{"formula": "TiN(111), with a full layer of O in the places of the next N, and H on one O in three", "case": "reaction C6H11O* + H* → C6H12O at a full inhibitor layer of 3-hexyne (bound by hexyne + H* → C6H11*; 3.1 per nm²), 1.62 nm² cell", "xc": "r²SCAN+rVV10", "remark": "this method missed its lab check on layers' densities and losses", "kinetic barrier [eV]": 1.82, "E_rxn, adsorbed final state [eV]": 1.66, "reaction energy ΔE, products fully separated [eV]": 2.56, "ΔE_des (gaseous product) [eV]": 0.91}
{"formula": "α-cristobalite SiO2(101) surface with a single-silanol density of 4.9 nm⁻²", "case": "reaction O-H* + Ru(PhEt)(Et-chd) → O-Ru(Et-chd)(PhEt·H)* (Ru(PhEt)(Et-chd) = (1-ethyl-1,4-cyclohexadiene)(ethylbenzene)ruthenium), 1.63 nm² of surface per supercell", "xc": "HSE06-D3(BJ)//r²SCAN+rVV10", "remark": "r2SCAN+rVV10 missed its lab check on barriers; a lower path may exist", "surface reaction barrier starting from the adsorbed state [eV]": 2.03, "transition-state energy referenced to the reactants at infinite separation [eV]": 0.96}
{"formula": "(2×1)-O/W(110) with 1/2 ML of O at 3-fold sites", "case": "reaction MoOCl4 → MoOCl3* + Cl*, 1.13 nm² of surface per supercell", "xc": "RPBE//r²SCAN+rVV10", "remark": "r2SCAN+rVV10 missed its lab check on barriers; a structure isn't fully relaxed; includes a rearrangement of the surface", "surface reaction barrier starting from the adsorbed state [eV]": 0.01}
{"formula": "Si(100)-(2×1), with one OH and one H on each dimer, and every OH on the same side of the row", "case": "reaction Si-H* + Ru(dmbd)(CO)3 → Si-Ru(CO)3(dmbd·H)* (Ru(dmbd)(CO)3 = tricarbonyl(2,3-dimethylbutadiene)ruthenium), 1.18 nm² cell", "xc": "rev-vdW-DF2//r²SCAN+rVV10", "remark": "r2SCAN+rVV10 missed its lab check on barriers; the saddle may be that of another motion", "surface reaction barrier starting from the adsorbed state [eV]": 1.42, "transition-state energy referenced to the reactants at infinite separation [eV]": 0.79}
{"formula": "amine-functionalized monoclinic HfO2(001) bearing 3.8 bridging NH2 and 3.8 bridging OH groups per square nanometer", "case": "reaction N-H* + Ru(tmm)(CO)3 → N-Ru(CO)3(tmm·H)* (Ru(tmm)(CO)3 = tricarbonyl(trimethylenemethane)ruthenium), 1.06 nm² of surface per supercell", "xc": "rev-vdW-DF2//r²SCAN+rVV10", "remark": "r2SCAN+rVV10 missed its lab check on barriers; a lower, reacted state exists; the slab has a lower form", "surface reaction barrier starting from the adsorbed state [eV]": 1.59}
{"formula": "bare Mo(110)", "case": "reaction HfCp2Me2 → C12H15Hf* + H* (by C-H scission; HfCp2Me2 = bis(cyclopentadienyl)dimethylhafnium), 1.12 nm² cell", "xc": "r²SCAN+rVV10", "remark": "this method missed its lab check on barriers; a lower path may exist; other bonds change too; the adsorbed molecule has a nearly broken bond; the saddle may be that of another motion", "surface reaction barrier starting from the adsorbed state [eV]": 1.10}
{"formula": "w-CoO(0001) with a bridging OH density of 5.7 × 10¹⁴ cm⁻² (Co native oxide model)", "case": "reaction C3H9OSi* + H2O → C3H10OSi + OH* at a full inhibitor layer of (dimethylamino)trimethylsilane (bound by SiMe3(NMe2) + H* → SiC3H9* + C2H7N; 2.8 per nm²), 1.40 nm² of surface per supercell", "xc": "HSE06-D3(BJ)//r²SCAN+rVV10", "remark": "r2SCAN+rVV10 missed its lab check on layers' densities and losses; a higher saddle may lie on the way; includes a rearrangement of the surface; the saddle may be that of another motion; the top comes before the co-reactant splits", "surface reaction barrier starting from the adsorbed state [eV]": 0.81}
{"formula": "amorphous MoO3 with 4.1 OH/nm² (model of the native oxide on Mo)", "case": "reaction C4H12NOSi* + H* → C4H13NOSi at a full inhibitor layer of bis(dimethylamino)dimethylsilane (bound by SiMe2(NMe2)2 + H* → SiC4H12N* + C2H7N; 2.0 per nm²), 1.46 nm² of surface per supercell", "xc": "HSE06-D3(BJ)//r²SCAN+rVV10", "remark": "r2SCAN+rVV10 missed its lab check on layers' densities and losses; one patch of a glass that a learned potential made", "kinetic barrier [eV]": 1.80, "reaction energy ΔE, products fully separated [eV]": 2.02}
{"formula": "clean C54-TiSi2(001)", "case": "reaction C2H5O* + H2O → EtOH + OH* at a full inhibitor layer of ethanol (bound by EtOH → C2H5O* + H*; 5.1 per nm²), 1.57 nm² of surface per supercell", "xc": "RPBE//r²SCAN+rVV10", "remark": "r2SCAN+rVV10 missed its lab check on layers' densities and losses; a barrierless path may exist; the reference surface relaxed to a lower form; the saddle may be that of another motion; the slab has a lower form; the surface rearranged as it relaxed", "surface reaction barrier starting from the adsorbed state [eV]": 0.32, "transition-state energy referenced to the reactants at infinite separation [eV]": 0.46}
{"formula": "β-Si3N4(0001) with 6.0 OH and 6.0 NH per nm², carrying the product of O-H* + Mo(PhEt)2 → O-Mo(PhEt)(PhEt·H)*", "case": "reaction Mo(PhEt)(PhEt·H)* + H2 → MoH(PhEt)* + PhEt·H2, 1.50 nm² of surface per supercell", "xc": "ωB97M-V//r²SCAN+rVV10", "remark": "not checked against measurements; a higher saddle may lie on the way; a lower path may exist; the reference surface relaxed to a lower form; the slab has a lower form; the surface rearranged as it relaxed", "surface reaction barrier starting from the adsorbed state [eV]": 1.38, "transition-state energy referenced to the reactants at infinite separation [eV]": 1.29}
{"formula": "Co (0001), bare", "case": "reaction HfCp2Me2 → C12H15Hf* + H* (by C-H scission; HfCp2Me2 = bis(cyclopentadienyl)dimethylhafnium), 0.84 nm² of surface per supercell", "xc": "r²SCAN+rVV10", "remark": "this method missed its lab check on barriers; crowded by its periodic images", "surface reaction barrier starting from the adsorbed state [eV]": 0.35, "transition-state energy referenced to the reactants at infinite separation [eV]": -0.98}
{"formula": "Cu (111), bare", "case": "reaction Ru(dmpd)2 → C14H21Ru* + H* (by C-H scission; Ru(dmpd)2 = bis(2,4-dimethylpentadienyl)ruthenium), 1.48 nm² of surface per supercell", "xc": "optB88-vdW//r²SCAN+rVV10", "remark": "r2SCAN+rVV10 missed its lab check on barriers", "surface reaction barrier starting from the adsorbed state [eV]": 1.38, "transition-state energy referenced to the reactants at infinite separation [eV]": 0.37}
{"formula": "hydroxylated (0001) face of hexagonal La2O3 at an areal OH density of 10.0 nm⁻²", "case": "reaction Ru(tmm)(CO)3 → RuC7H6O3* (in which the surface's O-H bond parts; Ru(tmm)(CO)3 = tricarbonyl(trimethylenemethane)ruthenium), 1.20 nm² of surface per supercell", "xc": "optB88-vdW//r²SCAN+rVV10", "remark": "r2SCAN+rVV10 missed its lab check on barriers; includes a rearrangement of the surface; the slab has a lower form; the surface has many forms, and lower ones may exist", "surface reaction barrier starting from the adsorbed state [eV]": 0.58}
{"formula": "model ruthenium native oxide, disordered RuO2 on Ru(0001), OH density 3.8 per nm²", "case": "reaction C3H9Si* + H2O → C3H10OSi + H* at a full inhibitor layer of (dimethylamino)trimethylsilane (bound by SiMe3(NMe2) + H* → SiC3H9* + C2H7N; 2.5 per nm²), 1.57 nm² of surface per supercell", "xc": "RPBE//r²SCAN+rVV10", "remark": "r2SCAN+rVV10 missed its lab check on layers' densities and losses; a higher saddle may lie on the way; a lower path may exist; its electronic state is in doubt; one patch of a glass that a learned potential made", "surface reaction barrier starting from the adsorbed state [eV]": 1.94, "transition-state energy referenced to the reactants at infinite separation [eV]": 1.75}
{"formula": "bare W-terminated (0001) surface of WC", "case": "reaction Ru(dmbd)(CO)3 → C9H9O3Ru* + H* (by C-H scission; Ru(dmbd)(CO)3 = tricarbonyl(2,3-dimethylbutadiene)ruthenium), 0.88 nm² of surface per supercell", "xc": "optB88-vdW//r²SCAN+rVV10", "remark": "r2SCAN+rVV10 missed its lab check on barriers; a lower path may exist; crowded by its periodic images", "surface reaction barrier starting from the adsorbed state [eV]": 0.93, "transition-state energy referenced to the reactants at infinite separation [eV]": -4.07}
{"formula": "clean c-TaN(100), distorted", "case": "reaction MoOCl4 → MoOCl3* + Cl*, 1.54 nm² of surface per supercell", "xc": "r²SCAN+rVV10", "remark": "this method missed its lab check on barriers; a bond of the adsorbed molecule is much longer than in the gas; a structure isn't fully relaxed; other bonds change too; the ideal slab's distortion is peculiar to this cell", "surface reaction barrier starting from the adsorbed state [eV]": 0.42}
{"formula": "Ru (0001), bare", "case": "reaction C5H9O2* + H2 → tBuCOOH + H* at a full inhibitor layer of pivalic acid (bound by tBuCOOH → C5H9O2* + ½ H2; 3.8 per nm²), 1.57 nm² of surface per supercell", "xc": "optB88-vdW//r²SCAN+rVV10", "remark": "r2SCAN+rVV10 missed its lab check on layers' densities and losses; a bond of the adsorbed molecule is much longer than in the gas", "surface reaction barrier starting from the adsorbed state [eV]": 0.68}
{"formula": "Rh (111), bare", "case": "reaction C4H9S* → C4H9* + S* at a full inhibitor layer of butanethiol (bound by BuSH → C4H9S* + ½ H2; 7.0 per nm²), 0.99 nm² of surface per supercell", "xc": "optB88-vdW//r²SCAN+rVV10", "remark": "r2SCAN+rVV10 missed its lab check on layers' densities and losses; a lower path may exist; its electronic state is in doubt; r2SCAN+rVV10's magnetism here may be an artefact", "kinetic barrier [eV]": 1.45}
{"formula": "AlN(0001) with three NH2 and one NH3 per four surface Al atoms", "case": "reaction Mo(PhEt)2 → Mo(PhEt)* + PhEt (Mo(PhEt)2 = bis(ethylbenzene)molybdenum), 1.00 nm² of surface per supercell", "xc": "rev-vdW-DF2//r²SCAN+rVV10", "remark": "r2SCAN+rVV10 missed its lab check on barriers; a higher saddle may lie on the way; a lower path may exist; an unconfirmed saddle; the polar slab has an unscreened field", "surface reaction barrier starting from the adsorbed state [eV]": 1.98}
{"formula": "hydroxylated monoclinic ZrO2(-111), with 4.5 bridging OH per nm², carrying the product of Ru(dmbd)(CO)3 → Ru(dmbd)(CO)2* + CO", "case": "reaction Ru(dmbd)(CO)2* + H2 → Ru(dmbd)(CO)2(H2) (which leaves the surface), 1.33 nm² of surface per supercell", "xc": "optB88-vdW//r²SCAN+rVV10", "remark": "not checked against measurements", "surface reaction barrier starting from the adsorbed state [eV]": 0.73, "transition-state energy referenced to the reactants at infinite separation [eV]": 0.53, "final-state energy with products adsorbed, relative to reactants at infinite separation [eV]": 0.17, "reaction energy from the separated reactants to the separated products [eV]": 0.89, "ΔE_des (gaseous product) [eV]": 0.72}
{"formula": "GaN(0001), with OH on three in four of the top Ga atoms and H2O on the rest", "case": "reaction O-H* + MoF6 → O-MoF5* + HF, 1.05 nm² cell", "xc": "optB88-vdW//r²SCAN+rVV10", "remark": "r2SCAN+rVV10 missed its lab check on barriers; a higher saddle may lie on the way; includes a surface proton's move; the polar slab has an unscreened field; the slab has a lower form", "surface reaction barrier starting from the adsorbed state [eV]": 0.53}
{"formula": "Si0.5Ge0.5(100)(2×1) at 1 ML H coverage (one H on each dimer atom)", "case": "reaction Si-H* + RuCp2 → Si-Ru(C5H5)* + CpH (with further changes of bonds; RuCp2 = bis(cyclopentadienyl)ruthenium), 1.22 nm² of surface per supercell", "xc": "r²SCAN+rVV10", "remark": "this method missed its lab check on barriers; one random arrangement of the alloy", "surface reaction barrier starting from the adsorbed state [eV]": 1.75, "transition-state energy referenced to the reactants at infinite separation [eV]": 1.17}
{"formula": "amorphous WO3 with 4.1 OH per nm² (a model of tungsten's native oxide)", "case": "reaction C5H13O2Si* + H2O → C5H14O3Si + H* at a full inhibitor layer of trimethoxy(propyl)silane (bound by Si(nPr)(OMe)3 + H* → SiC5H13O2* + CH4O; 2.0 per nm²), 1.46 nm² cell", "xc": "rev-vdW-DF2//r²SCAN+rVV10", "remark": "r2SCAN+rVV10 missed its lab check on layers' densities and losses; one patch of a glass that a learned potential made", "surface reaction barrier starting from the adsorbed state [eV]": 0.94, "transition-state energy referenced to the reactants at infinite separation [eV]": 0.64, "final-state energy with products adsorbed, relative to reactants at infinite separation [eV]": -0.21, "reaction energy from the separated reactants to the separated products [eV]": 0.85, "ΔE_des (gaseous product) [eV]": 1.06}